Computed values

Formula, Symmetry, Theory, Remark, Highest Γ-point phonon frequency [cm-1]
Cs2TeBr4I2, I4/mmm, DFT (PBEsol), without LO-TO splitting, 188
AgZn2B, "R3m, rhombohedral", PET-OMat-S (machine-learned potential), without LO-TO splitting, 468